SiO2 [P-4m2] / r2SCAN / mass density: 1.63 g/cm³ / decomposition energy (negative if stable): 36 meV per atom / energy of cohesion: 6.43 eV/atom; vs measured: SiO2 (crystalline silica): density 2.66 g/cm³; SiO2 (α-quartz, P3121): cohesive energy 6.416 eV per atom (298 K, atomisation enthalpy at 25 °C)
chalcopyrite CuBS₂ / r2SCAN / mass density: 4.09 g/cm³ / decomposition energy (negative if stable): -16 meV per atom / energy of cohesion: 4.44 eV/atom
Mn₉Be₅Si₁₃ [I4mm], double counting: fixed, kelvin: 600 / PBEsol+DMFT at 600 K with a fixed double counting, paramagnetic / Sommerfeld coefficient γ per formula unit from DMFT: 30.5 mJ/(mol K²)
Hg3AsS4Br [P63mc] / r2SCAN+D4 / mean atomic volume: 25 A^3/atom
HfReNi₂B₂ [P6₂22] / r2SCAN / mass density: 12.66 g/cm³ / decomposition energy (negative if stable): 120 meV per atom / energy of cohesion: 6.42 eV/atom / DOS at the Fermi level: 0.74 per eV per atom
NbOs₂Ir [P4/mmm], (101) surface / r2SCAN / surface energy per unit area: 3.1 J m⁻²
rhombohedral perovskite cesium germanium iodide / G0W0 from r2SCAN (with r2SCAN's spin-orbit coupling added) / calculated G0W0+SOC direct band gap: 1.33 eV / calculated G₀W₀+SOC gap difference E_g(direct) − E_g(fundamental): 0.00 eV
calcium tetraborate [Pnma] / an optimally tuned hybrid / calculated bandgap energy: 10.3 eV